Computed values

RbVF6 (R-3m) by HSE06 -> V/N 16.6 Å3/atom
Mo₄WNb (P3m1) by r2SCAN+SOC -> V/N 16.0 Å3/atom